Calculated properties

| Formula | Space group | Case | Theory | Remark | Substitutional energy [eV] |
|---|---|---|---|---|---|
| Zr3GeO8 | I-42m | zirconium-site tantalum (Ta_Zr) (4-fold site), 1 in 6 | RPBE | doubtful: it includes the strain energy of another functional's geometry | 3.27 |
| W2MoSi6 | C222 | V substituting for Mo, 1 in 4 | r²SCAN | - | -0.29 |